Relaxed structures from a DFT study of a Si dangling bond (backed by three C) near the interface of SiO2 on the polar faces of 4H-SiC

They can include metastable forms and reference structures, such as a clean host or a free molecule. Learned potentials proposed many of the starting structures, and made any amorphous part.

A reaction's end (C91FH7O63Si120, charge +1, net moment 1 μB), relaxed in r2SCAN:
282
Lattice="11.0972 0 0 -0.4268 11.089 0 -0.8096 0.6209 25.9901" pbc="T T T"
C 4.055 4.634 0.5
C 4.925 1.633 0.646
C 3.168 7.62 0.627
C 7.956 1.036 0.731
C 0.967 5.296 0.721
C 6.155 6.86 0.696
C 8.274 9.022 0.699
C 2.313 10.554 0.749
C 10.846 0.108 0.754
C 1.881 2.377 0.751
C 10.009 3.046 0.778
C 7.027 3.884 0.77
C 9.179 6.061 0.806
C 0.179 8.284 0.796
C 5.297 9.812 0.776
Si 3.619 2.896 1.225
Si 2.748 5.849 1.163
Si 6.59 2.17 1.339
Si 5.732 5.126 1.285
Si 7.85 7.316 1.344
Si 4.873 8.081 1.326
Si 1.891 8.813 1.333
Si 7.028 10.316 1.259
Si 1.454 0.656 1.367
Si 0.6 3.574 1.374
Si 8.732 4.312 1.379
Si -0.231 6.58 1.425
Si 9.979 9.495 1.368
Si 4.027 11.039 1.352
Si 9.628 1.36 1.486
C 2.741 5.838 3.122
C 6.585 2.146 3.229
C 3.61 2.894 3.158
C 5.719 5.106 3.189
C 7.867 7.313 3.229
C 4.87 8.067 3.213
C 1.896 8.8 3.227
C 7.025 10.306 3.185
C 4.025 11.031 3.235
C 1.46 0.662 3.253
C 9.594 1.382 3.324
C 0.611 3.603 3.257
C 8.727 4.35 3.255
C -0.23 6.566 3.282
C 9.992 9.516 3.253
Si 6.161 0.423 3.849
Si 3.175 1.173 3.846
Si 5.3 3.381 3.832
Si 2.331 4.121 3.813
Si 7.428 5.588 3.843
Si 4.439 6.335 3.814
Si 1.488 7.067 3.842
Si 6.582 8.566 3.826
Si 0.202 1.889 3.91
Si 8.289 2.626 3.879
Si 10.436 4.838 3.881
Si 9.573 7.798 3.878
Si 3.597 9.302 3.855
Si 0.61 10.021 3.87
Si 8.717 10.745 3.887
C 6.156 0.412 5.748
C 5.299 3.375 5.739
C 2.33 4.12 5.732
C 7.429 5.589 5.74
C 4.441 6.338 5.724
C 1.48 7.068 5.745
C 6.577 8.56 5.731
C 3.171 1.167 5.755
C 0.189 1.891 5.791
C 8.284 2.624 5.764
C 10.43 4.843 5.765
C 9.571 7.801 5.766
C 3.594 9.298 5.757
C 0.609 10.024 5.772
C 8.711 10.749 5.773
Si 1.469 0.663 6.395
Si 9.566 1.39 6.376
Si 6.571 2.132 6.368
Si 3.599 2.887 6.378
Si 0.627 3.623 6.373
Si 8.714 4.353 6.361
Si 5.716 5.106 6.351
Si 2.75 5.839 6.374
Si -0.23 6.572 6.361
Si 7.849 7.32 6.351
Si 4.871 8.062 6.36
Si 1.894 8.793 6.382
Si 9.996 9.526 6.387
Si 7.001 10.273 6.383
Si 4.023 11.022 6.38
C 8.713 4.35 8.245
C 5.708 5.108 8.242
C -0.231 6.575 8.246
C 7.842 7.325 8.233
C 1.464 0.665 8.295
C 9.561 1.387 8.255
C 6.564 2.122 8.258
C 3.597 2.88 8.286
C 0.629 3.623 8.259
C 2.743 5.839 8.283
C 4.87 8.062 8.265
C 1.889 8.793 8.289
C 9.991 9.531 8.28
C 6.996 10.278 8.281
C 4.019 11.017 8.286
Si 10.022 3.102 8.846
Si 6.973 3.854 8.829
Si 9.141 6.105 8.815
Si 7.857 0.916 8.908
Si 4.866 1.648 8.936
Si 1.893 2.397 8.922
Si 4.017 4.601 8.912
Si 1.035 5.341 8.905
Si 6.144 6.827 8.883
Si 3.178 7.561 8.909
Si 0.172 8.293 8.888
Si 8.272 9.04 8.889
Si 5.293 9.782 8.913
Si 2.319 10.523 8.912
Si -0.683 11.262 8.901
C 10.032 3.091 10.713
C 6.958 3.847 10.683
C 9.132 6.105 10.667
C 7.858 0.924 10.827
C 1.887 2.401 10.837
C 4.015 4.6 10.825
C 1.031 5.339 10.825
C 6.138 6.829 10.792
C 3.183 7.567 10.839
C 0.148 8.284 10.801
C 8.259 9.037 10.785
C 5.295 9.786 10.827
C 2.317 10.522 10.821
C -0.691 11.268 10.8
C 4.86 1.643 10.879
Si 8.705 4.343 11.101
Si 1.447 0.668 11.411
Si 6.586 2.169 11.446
Si 5.744 5.088 11.387
Si -0.296 6.537 11.39
Si 7.859 7.288 11.377
Si 1.873 8.792 11.354
Si 9.958 9.544 11.383
Si 7.002 10.283 11.436
Si 9.566 1.424 11.454
Si 3.579 2.892 11.505
Si 0.583 3.614 11.459
Si 2.746 5.836 11.451
Si 4.892 8.077 11.472
Si 4.022 10.989 11.492
C 8.699 4.316 12.826
C 1.405 8.658 13.168
C 9.879 9.559 13.248
C 1.449 0.652 13.273
C 5.781 5.081 13.269
C -0.382 6.461 13.31
C 7.893 7.241 13.274
C 6.989 10.29 13.333
C 9.56 1.452 13.444
C 6.608 2.208 13.386
C 0.544 3.62 13.423
C 2.773 5.856 13.36
C 4.971 8.07 13.437
C 4.071 11.016 13.434
C 3.557 2.902 13.483
Si 7.604 5.418 13.802
Si 8.328 2.875 13.893
Si 10.137 4.746 13.867
Si 4.553 6.314 13.941
Si 1.296 6.927 13.87
Si 9.554 7.796 13.856
Si 0.408 10.079 13.879
Si 8.665 10.792 13.947
Si 6.205 0.496 13.968
Si 3.143 1.123 13.988
Si 0.204 1.874 14.008
Si 5.319 3.422 13.984
Si 6.725 8.508 13.961
Si 2.233 4.182 14.058
F 2.508 8.978 14.328
Si 4.093 9.393 14.364
C 8.676 4.387 15.16
O 9.553 7.952 15.482
O 0.583 10.201 15.518
O 6.084 0.436 15.583
O 2.938 0.951 15.609
O 5.481 3.651 15.614
O 4.858 6.219 15.553
O 7.018 8.543 15.594
O 8.713 10.523 15.578
O 0.426 1.665 15.664
O 1.99 4.516 15.666
O 3.972 9.157 15.979
Si 1.492 0.519 16.235
H 8.657 4.426 16.245
Si 8.502 9.008 16.157
Si 5.218 4.966 16.533
O 2.494 6.888 16.855
Si 2.418 5.262 17.057
Si 6.225 0.676 17.172
H 10.409 1.764 17.158
Si 3.262 8.291 17.216
O 7.434 1.73 17.345
O 3.889 4.704 17.406
O 6.318 5.332 17.647
O 8.78 8.939 17.718
O 4.875 1.344 17.785
O 6.086 10.298 17.818
O 1.199 11.494 17.829
O 9.996 1.472 17.98
O 2.171 9.156 18.033
O 4.556 8.022 18.127
O 1.537 4.769 18.321
Si 8.592 2.117 18.41
O 8.735 3.74 18.509
O 8.98 6.444 18.674
Si 5.647 9.041 18.761
Si 1.524 10.336 18.95
Si 8.464 7.955 18.965
Si 4.556 2.228 19.119
O 3.008 2.696 19.164
Si 5.919 5.036 19.24
O 6.864 8.069 19.159
O 5.545 3.468 19.279
Si 8.728 5.047 19.475
Si 1.919 3.803 19.599
O 0.129 10.001 19.672
O 8.135 1.429 19.8
H 4.858 5.889 19.756
O 0.57 3.064 20.11
O 7.256 5.205 20.131
O 4.994 9.689 20.066
O 2.565 10.678 20.157
O 9.176 8.517 20.281
O 4.918 1.272 20.361
O 9.816 4.853 20.641
Si 4.092 10.843 20.72
Si -0.949 9.675 20.836
O 2.48 4.696 20.855
Si 8.696 1.146 21.288
Si -0.466 3.595 21.258
O 9.255 10.945 21.287
O 9.607 2.433 21.685
O 1.052 6.706 21.743
O -0.188 9.046 22.116
O 7.389 0.944 22.246
Si 1.679 5.265 22.157
O 4.512 10.741 22.276
O 0.461 4.202 22.461
Si 0.205 7.632 22.769
Si 5.651 11.561 23.106
O 9.969 6.792 23.197
O 2.547 5.541 23.493
O 5.27 1.62 23.871
O 8.833 4.457 24.091
O 1.146 7.882 24.067
O 4.07 3.702 24.217
O 9.763 2.03 24.304
O 5.089 5.982 24.315
O 3.937 8.174 24.268
O 6.678 8.247 24.274
O 2.374 10.095 24.325
O 8.714 10.369 24.328
O 6.167 10.659 24.329
O 0 11.245 24.324
O 2.643 1.559 24.352
Si 9.587 5.875 24.465
Si 3.676 5.184 24.602
Si 4.076 2.211 24.754
Si 5.325 7.509 24.817
Si 2.442 8.546 24.768
Si 7.322 9.666 24.836
Si 1.501 11.309 24.893
Si 9.632 11.626 24.878
Si 8.8 3.12 25.039
O 7.456 2.131 25.327
O -0.099 5.653 25.282
O 8.546 6.763 25.348
H 0.99 3.01 25.645
H 6.249 4.493 25.665
H -0.651 8.859 25.69
H 4.453 10.44 25.674

A reaction's end (C91FH7O63Si120, charge +1, net moment 1 μB), relaxed in r2SCAN:
282
Lattice="11.0972 0 0 -0.4268 11.089 0 -0.8096 0.6209 25.9901" pbc="T T T"
C 4.072 4.635 0.493
C 4.945 1.634 0.645
C 3.183 7.626 0.619
C 7.973 1.04 0.734
C 0.985 5.301 0.725
C 6.171 6.862 0.695
C 8.287 9.028 0.696
C 10.863 0.112 0.758
C 1.898 2.382 0.757
C 10.026 3.051 0.781
C 7.047 3.889 0.774
C 9.197 6.066 0.812
C 0.196 8.289 0.8
C 5.318 9.816 0.781
C 2.33 10.56 0.755
Si 3.639 2.899 1.226
Si 2.768 5.854 1.161
Si 6.609 2.175 1.343
Si 5.75 5.129 1.283
Si 7.866 7.321 1.344
Si 4.891 8.084 1.325
Si 1.909 8.818 1.335
Si 7.047 10.321 1.267
Si 1.472 0.661 1.372
Si 0.618 3.579 1.377
Si 8.751 4.317 1.385
Si -0.211 6.585 1.43
Si 9.995 9.5 1.369
Si 4.047 11.043 1.356
Si 9.646 1.365 1.49
C 2.768 5.845 3.124
C 6.612 2.153 3.236
C 3.637 2.9 3.161
C 5.746 5.112 3.192
C 7.892 7.32 3.233
C 4.896 8.072 3.215
C 1.922 8.806 3.229
C 7.051 10.313 3.194
C 4.053 11.037 3.24
C 1.484 0.67 3.257
C 9.618 1.39 3.33
C 0.634 3.611 3.261
C 8.752 4.358 3.263
C -0.205 6.573 3.288
C 10.015 9.523 3.257
Si 3.201 1.18 3.847
Si 5.328 3.389 3.837
Si 2.356 4.127 3.814
Si 4.468 6.341 3.818
Si 1.513 7.073 3.845
Si 6.611 8.572 3.833
Si 6.189 0.432 3.858
Si 0.226 1.897 3.915
Si 8.316 2.635 3.889
Si 10.461 4.846 3.889
Si 7.456 5.596 3.851
Si 9.598 7.806 3.884
Si 3.625 9.307 3.857
Si 0.635 10.027 3.871
Si 8.743 10.754 3.895
C 5.335 3.385 5.746
C 2.36 4.128 5.734
C 4.479 6.343 5.732
C 1.511 7.075 5.749
C 6.615 8.567 5.743
C 6.192 0.424 5.761
C 3.203 1.174 5.756
C 0.219 1.901 5.796
C 8.319 2.639 5.778
C 10.461 4.854 5.775
C 7.465 5.599 5.753
C 9.604 7.812 5.775
C 3.63 9.305 5.757
C 0.64 10.031 5.772
C 8.745 10.763 5.784
Si 1.5 0.67 6.394
Si 9.6 1.404 6.392
Si 6.609 2.148 6.384
Si 3.633 2.895 6.373
Si 0.656 3.631 6.381
Si 8.749 4.367 6.381
Si 5.756 5.111 6.366
Si 2.784 5.847 6.371
Si -0.2 6.582 6.372
Si 7.889 7.329 6.37
Si 4.908 8.069 6.365
Si 1.929 8.802 6.377
Si 10.029 9.538 6.396
Si 7.038 10.283 6.396
Si 4.058 11.029 6.381
C 1.498 0.672 8.291
C 9.6 1.407 8.276
C 6.611 2.144 8.281
C 3.636 2.89 8.274
C 0.659 3.632 8.272
C 8.759 4.368 8.271
C 5.762 5.112 8.266
C 2.785 5.848 8.276
C -0.195 6.59 8.264
C 7.893 7.332 8.261
C 4.914 8.07 8.268
C 1.931 8.804 8.277
C 10.031 9.546 8.29
C 7.041 10.286 8.295
C 4.058 11.026 8.284
Si 7.899 0.925 8.926
Si 4.907 1.659 8.925
Si 1.935 2.401 8.907
Si 10.05 3.123 8.883
Si 7.042 3.871 8.882
Si 4.06 4.61 8.899
Si 1.079 5.353 8.896
Si 9.185 6.109 8.863
Si 6.191 6.838 8.897
Si 3.216 7.575 8.9
Si 0.221 8.317 8.89
Si 8.319 9.05 8.914
Si 5.335 9.793 8.917
Si 2.355 10.531 8.904
Si -0.647 11.277 8.914
C 9.194 6.117 10.746
C 7.9 0.93 10.842
C 4.904 1.658 10.847
C 1.938 2.403 10.806
C 10.066 3.117 10.769
C 7.055 3.87 10.765
C 4.067 4.604 10.81
C 1.086 5.353 10.814
C 6.192 6.838 10.8
C 3.222 7.579 10.82
C 0.223 8.322 10.789
C 8.318 9.045 10.821
C 5.335 9.796 10.826
C 2.351 10.536 10.807
C -0.655 11.287 10.817
Si 8.79 4.371 11.289
Si 1.488 0.683 11.41
Si 0.656 3.612 11.431
Si 5.789 5.101 11.393
Si 2.807 5.844 11.403
Si -0.207 6.595 11.364
Si 7.901 7.304 11.431
Si 1.928 8.817 11.389
Si 10.028 9.558 11.411
Si 9.597 1.437 11.487
Si 6.617 2.165 11.456
Si 3.626 2.892 11.477
Si 4.934 8.079 11.463
Si 7.044 10.288 11.454
Si 4.05 11.013 11.469
C 8.859 4.389 13.088
C 5.799 5.083 13.25
C 1.485 0.681 13.267
C 0.659 3.614 13.349
C -0.186 6.593 13.32
C 7.917 7.261 13.343
C 1.917 8.819 13.331
C 10.031 9.561 13.285
C 7.039 10.292 13.345
C 6.596 2.175 13.364
C 3.605 2.906 13.421
C 2.835 5.858 13.364
C 4.946 8.081 13.406
C 4.034 10.996 13.386
C 9.58 1.469 13.49
Si 1.527 7.086 13.637
Si 10.471 4.846 13.842
Si 7.55 5.431 13.894
Si 4.607 6.331 13.921
Si 9.614 7.832 13.892
Si 0.616 10.068 13.906
Si 6.175 0.438 13.962
Si 3.175 1.15 13.962
Si 0.241 1.887 14.006
Si 8.267 2.846 13.972
Si 5.327 3.419 13.975
Si 2.313 4.155 14.016
Si 6.686 8.547 13.991
Si 3.614 9.261 14.041
Si 8.741 10.785 13.968
C 7.852 4.162 15.305
F 10.421 4.901 15.442
O 4.857 6.236 15.54
O 9.564 7.96 15.519
O 0.682 10.229 15.544
O 6.044 0.456 15.569
O 2.971 1.034 15.592
O 5.269 3.644 15.616
O 2.079 4.408 15.622
O 6.998 8.573 15.621
O 8.75 10.517 15.595
O 0.46 1.689 15.661
O 3.357 9.056 15.654
Si 1.546 0.565 16.24
Si 8.492 9.012 16.174
H 7.946 4.219 16.38
Si 5.132 4.979 16.543
O 2.252 6.834 16.7
Si 2.316 5.219 17.013
Si 2.997 8.269 17.047
Si 6.169 0.714 17.149
H 10.398 1.817 17.132
O 7.402 1.735 17.347
O 3.814 4.833 17.461
O 4.829 1.423 17.732
O 6.246 5.269 17.669
O 8.721 8.956 17.741
O 4.418 8.092 17.795
O 5.976 10.335 17.805
O 1.22 11.494 17.835
O 9.978 1.509 17.946
O 2.002 9.068 18.037
O 1.43 4.708 18.265
Si 8.57 2.129 18.397
O 8.684 3.754 18.513
Si 5.481 9.011 18.61
O 8.884 6.471 18.705
Si 1.415 10.291 18.941
O 6.702 8.033 19.015
Si 8.321 7.971 18.961
Si 4.473 2.213 19.108
O 2.923 2.67 19.137
Si 5.84 5.022 19.268
O 5.425 3.467 19.372
Si 8.659 5.058 19.485
Si 1.836 3.78 19.567
O -0.015 9.984 19.612
O 8.133 1.425 19.784
H 4.809 5.925 19.764
O 4.777 9.548 19.944
O 0.49 3.057 20.109
O 7.187 5.186 20.148
O 2.431 10.608 20.18
O 4.825 1.172 20.283
O 8.962 8.577 20.302
O 9.76 4.874 20.644
Si 3.991 10.75 20.665
O 2.419 4.684 20.808
Si 10.04 9.669 20.815
Si 8.658 1.16 21.285
Si -0.526 3.612 21.261
O 9.231 10.973 21.321
O 9.536 2.465 21.702
O 1.058 6.706 21.736
Si 1.661 5.251 22.137
O -0.245 9.013 22.052
O 7.335 0.942 22.211
O 4.514 10.659 22.197
O 0.425 4.212 22.451
Si 0.203 7.637 22.747
Si 5.611 11.509 23.058
O 9.981 6.79 23.2
O 2.553 5.494 23.468
O 5.21 1.547 23.833
O 1.159 7.924 24.03
O 8.847 4.46 24.098
O 4.133 3.698 24.223
O 9.776 2.033 24.31
O 5.091 5.99 24.302
O 3.951 8.185 24.263
O 6.697 8.236 24.278
O 2.404 10.124 24.331
O 8.714 10.38 24.329
O 6.158 10.633 24.288
O 0.008 11.23 24.332
O 2.618 1.595 24.372
Si 9.606 5.876 24.471
Si 3.69 5.175 24.587
Si 4.079 2.203 24.75
Si 5.335 7.511 24.814
Si 2.455 8.566 24.756
Si 7.324 9.668 24.828
Si 1.508 11.322 24.901
Si 9.642 11.626 24.881
Si 8.809 3.121 25.041
O 7.457 2.137 25.325
O -0.075 5.664 25.284
O 8.569 6.765 25.355
H 1.007 3.015 25.652
H 6.27 4.496 25.669
H -0.633 8.862 25.694
H 4.478 10.45 25.678

A reaction's end (C91FH7O63Si120, charge +1, net moment 1 μB), relaxed in HSE06:
282
Lattice="11.0972 0 0 -0.4268 11.089 0 -0.8096 0.6209 25.9901" pbc="T T T"
C 4.054 4.635 0.51
C 3.164 7.626 0.633
C 7.961 1.049 0.734
C 4.93 1.634 0.653
C 0.961 5.298 0.722
C 6.152 6.864 0.708
C 8.27 9.033 0.708
C 10.847 0.114 0.774
C 1.882 2.383 0.767
C 10.009 3.051 0.798
C 7.026 3.89 0.784
C 9.182 6.066 0.803
C 0.18 8.292 0.81
C 5.301 9.818 0.786
C 2.314 10.563 0.766
Si 3.623 2.9 1.237
Si 2.748 5.856 1.175
Si 5.728 5.132 1.297
Si 4.87 8.088 1.335
Si 1.893 8.823 1.348
Si 7.028 10.33 1.273
Si 1.454 0.663 1.386
Si 6.588 2.177 1.356
Si 0.599 3.578 1.392
Si 8.73 4.319 1.395
Si -0.23 6.592 1.443
Si 7.846 7.328 1.353
Si 9.975 9.504 1.382
Si 4.029 11.046 1.365
Si 9.629 1.366 1.505
C 2.745 5.842 3.126
C 6.59 2.15 3.24
C 3.616 2.898 3.165
C 5.722 5.111 3.197
C 7.873 7.318 3.234
C 4.873 8.072 3.218
C 1.901 8.806 3.236
C 7.03 10.313 3.192
C 4.031 11.036 3.244
C 1.465 0.668 3.266
C 9.598 1.388 3.338
C 0.615 3.609 3.268
C 8.731 4.357 3.266
C -0.225 6.571 3.292
C 9.996 9.521 3.263
Si 5.303 3.388 3.844
Si 2.337 4.126 3.823
Si 4.442 6.342 3.824
Si 6.585 8.574 3.835
Si 6.164 0.429 3.864
Si 3.18 1.18 3.859
Si 0.206 1.896 3.924
Si 8.292 2.633 3.892
Si 10.439 4.844 3.894
Si 7.43 5.595 3.855
Si 1.494 7.075 3.853
Si 9.575 7.807 3.891
Si 3.601 9.309 3.867
Si 0.614 10.028 3.883
Si 8.72 10.752 3.901
C 5.308 3.379 5.743
C 2.34 4.124 5.733
C 7.436 5.595 5.744
C 4.448 6.343 5.726
C 1.49 7.073 5.746
C 6.585 8.565 5.732
C 6.165 0.415 5.754
C 3.18 1.172 5.76
C 0.197 1.896 5.796
C 8.292 2.63 5.77
C 10.438 4.848 5.77
C 9.58 7.806 5.769
C 3.603 9.303 5.759
C 0.618 10.029 5.775
C 8.719 10.753 5.779
Si 1.479 0.666 6.405
Si 9.575 1.393 6.386
Si 6.581 2.134 6.378
Si 3.609 2.89 6.388
Si 0.637 3.626 6.381
Si 8.723 4.359 6.371
Si 5.725 5.109 6.359
Si 2.759 5.841 6.382
Si -0.219 6.576 6.37
Si 7.86 7.326 6.36
Si 4.881 8.065 6.37
Si 1.905 8.796 6.389
Si 10.008 9.53 6.399
Si 7.011 10.275 6.396
Si 4.034 11.024 6.392
C 8.725 4.357 8.246
C 5.719 5.112 8.24
C -0.217 6.582 8.243
C 7.855 7.334 8.232
C 1.475 0.671 8.291
C 9.571 1.391 8.255
C 6.575 2.125 8.257
C 3.609 2.886 8.285
C 0.641 3.629 8.256
C 2.754 5.843 8.277
C 4.881 8.065 8.262
C 1.903 8.798 8.277
C 10.006 9.536 8.279
C 7.008 10.28 8.284
C 4.03 11.021 8.286
Si 6.986 3.855 8.834
Si 9.158 6.114 8.82
Si 7.871 0.916 8.917
Si 4.878 1.65 8.944
Si 1.907 2.4 8.928
Si 10.037 3.104 8.85
Si 4.029 4.607 8.92
Si 1.05 5.345 8.911
Si 6.159 6.83 8.887
Si 3.186 7.565 8.917
Si 0.195 8.301 8.899
Si 8.292 9.045 8.903
Si 5.304 9.782 8.924
Si 2.329 10.522 8.918
Si -0.667 11.266 8.91
C 10.049 3.092 10.708
C 6.974 3.846 10.68
C 9.152 6.121 10.663
C 7.874 0.922 10.821
C 1.903 2.411 10.828
C 4.029 4.611 10.825
C 1.046 5.342 10.814
C 6.158 6.83 10.778
C 3.187 7.568 10.818
C 0.188 8.296 10.783
C 8.289 9.045 10.792
C 5.303 9.783 10.824
C 2.323 10.525 10.803
C -0.673 11.275 10.796
C 4.873 1.649 10.868
Si 8.721 4.356 11.089
Si 1.465 0.678 11.412
Si 5.763 5.095 11.389
Si -0.271 6.561 11.383
Si 7.871 7.301 11.386
Si 1.89 8.802 11.416
Si 10.005 9.544 11.396
Si 7.012 10.281 11.443
Si 9.58 1.427 11.46
Si 6.599 2.163 11.453
Si 3.593 2.903 11.508
Si 0.597 3.623 11.464
Si 2.754 5.847 11.457
Si 4.894 8.06 11.469
Si 4.016 10.998 11.489
C 8.735 4.332 12.809
C 1.472 0.677 13.262
C 5.812 5.078 13.26
C -0.298 6.529 13.274
C 7.891 7.265 13.273
C 1.871 8.79 13.29
C 10.011 9.556 13.259
C 7.014 10.278 13.324
C 9.579 1.451 13.428
C 6.619 2.172 13.374
C 0.56 3.626 13.411
C 2.765 5.869 13.37
C 4.915 8.048 13.403
C 4.014 10.974 13.407
C 3.578 2.924 13.463
Si 10.186 4.791 13.842
Si 7.631 5.434 13.789
Si 1.393 7.077 13.845
Si 9.582 7.814 13.841
Si 8.35 2.88 13.875
Si 4.55 6.293 13.931
Si 0.61 10.047 13.887
Si 8.722 10.773 13.931
Si 6.165 0.427 13.975
Si 3.157 1.146 13.966
Si 0.221 1.872 13.999
Si 5.35 3.41 13.957
Si 6.657 8.525 13.962
Si 3.551 9.204 14.045
Si 2.238 4.198 14.059
C 8.713 4.411 15.126
F 1.094 7.202 15.399
O 9.504 7.937 15.462
O 0.666 10.222 15.523
O 6.066 0.447 15.587
O 2.951 1.028 15.591
O 5.55 3.613 15.577
O 4.79 6.128 15.55
O 6.976 8.568 15.587
O 3.325 8.903 15.648
O 8.727 10.511 15.555
O 0.431 1.661 15.652
O 1.996 4.495 15.665
Si 8.474 9.003 16.127
Si 1.529 0.543 16.224
H 8.697 4.453 16.211
Si 5.191 4.879 16.52
H 10.411 1.782 17.103
Si 2.429 5.106 17.119
Si 3.101 8.231 17.132
Si 6.237 0.764 17.153
O 2.579 6.703 17.202
O 7.464 1.797 17.309
O 3.892 4.471 17.381
O 6.265 5.27 17.651
O 8.759 8.948 17.687
O 4.903 1.466 17.756
O 4.569 8.248 17.783
O 1.232 11.487 17.818
O 6.115 10.433 17.878
O 10.023 1.548 17.955
O 2.082 9.085 18.055
O 1.518 4.556 18.333
Si 8.614 2.168 18.383
O 8.725 3.789 18.5
Si 5.611 9.097 18.649
O 8.961 6.484 18.703
Si 8.405 7.989 18.934
Si 1.491 10.309 18.933
O 6.798 8.08 19.047
Si 4.562 2.219 19.156
O 2.999 2.59 19.303
Si 5.881 5.04 19.251
O 5.488 3.489 19.431
Si 8.703 5.079 19.479
Si 1.89 3.693 19.666
H 4.828 5.94 19.711
O 0.084 10.023 19.66
O 8.171 1.475 19.777
O 4.901 9.571 20.003
O 7.228 5.238 20.125
O 2.532 10.648 20.147
O 0.534 2.994 20.206
O 4.974 1.166 20.299
O 9.068 8.593 20.26
O 9.791 4.851 20.643
Si 4.072 10.767 20.672
Si -0.996 9.697 20.812
O 2.434 4.652 20.884
Si 8.674 1.168 21.273
Si -0.515 3.596 21.294
O 9.25 10.983 21.301
O 9.537 2.463 21.742
O 1.056 6.701 21.764
O -0.235 9.025 22.077
O 7.354 0.933 22.207
Si 1.65 5.247 22.174
O 4.514 10.681 22.23
O 0.407 4.223 22.494
Si 0.196 7.641 22.757
Si 5.626 11.53 23.06
O 9.972 6.798 23.218
O 2.527 5.501 23.515
O 5.23 1.573 23.844
O 8.825 4.466 24.128
O 1.141 7.922 24.052
O 4.119 3.703 24.242
O 9.755 2.035 24.338
O 5.074 5.995 24.326
O 3.932 8.187 24.284
O 6.677 8.247 24.303
O 6.164 10.658 24.301
O -0.002 11.253 24.35
O 2.626 1.587 24.38
O 2.381 10.12 24.35
O 8.712 10.377 24.357
Si 9.589 5.88 24.477
Si 3.676 5.177 24.607
Si 4.081 2.205 24.752
Si 5.314 7.518 24.827
Si 2.435 8.565 24.768
Si 7.311 9.678 24.839
Si 1.498 11.326 24.91
Si 9.63 11.63 24.898
Si 8.793 3.124 25.061
O -0.106 5.676 25.311
O 7.443 2.146 25.356
O 8.558 6.768 25.373
H 0.99 3.012 25.663
H 6.246 4.497 25.68
H -0.649 8.866 25.706
H 4.462 10.45 25.683
